Na2PaSb2Se6 (C2/m, No. 12) | r2SCAN+rVV10 | CBM effective mass 1.20 m₀
ZrCuAl (P-62m, No. 189) | r2SCAN | bulk modulus 132 GPa
Sc3Ag4Al2 (C2/m) | r2SCAN | average Bader charge of Sc 1.53 e | average Bader charge of Ag -1.43 e | average Bader charge of Al 0.56 e
HfCoSi (P4/nmm, No. 129) | r2SCAN | CIELAB lightness 78 | CIELAB a* 0.00 | b* value 15 | C* (CIELAB color) 15
HfZrCo (Ima2, No. 46) | r2SCAN (remark: metallic, and in good metals electrons carry most of the heat) | B/G 3.39 | longitudinal sound velocity v_L 4.09 km s⁻¹ | v_t 1.88 km s⁻¹ | average acoustic velocity 2.12 km s⁻¹ | θ_D 240 K | minimum lattice thermal conductivity κ_min 0.63 W/(m·K)
Li2AuTl (F-43m, No. 216) | r2SCAN | 5d-projected electron count per Au site in the occupied bands 9.7 | normalized first moment of the occupied Au 5d projected density of states about E_F -4.55 eV | 6s-projected electron count per Tl site in the occupied bands 1.5 | normalized first moment of the occupied Tl 6s projected density of states about E_F -6.87 eV | 6p-projected electron count per Tl site in the occupied bands 2.8 | normalized first moment of the occupied Tl 6p projected density of states about E_F -2.33 eV
LaCuGa2Si (Imm2, No. 44) | r2SCAN | resistivity × MFP, worst axis 36.2 ×10⁻¹⁶ Ω m²
HfNiGa2 (I4mm, No. 107) | r2SCAN | formation enthalpy -0.58 eV atom⁻¹